## CoSi2 in No. 225, decohesion at a (111) layer of manganese atoms substituting for cobalt, fluorite-type, areal density 2.05 nm⁻² of Mn (1 in 4 primitive cells of the plane), charge-neutral, split between layers 1.53 Å apart, Si termination on both halves, Mn incorporated in the uncleaved crystal
r2SCAN meta-GGA results
net Bader charge of manganese: -0.32 e
d_min(Mn-Si): 2.358 Å
magnetic moment on the Mn atom: 1.91 Bohr magnetons
elongation along the sheet normal: 0.03 Å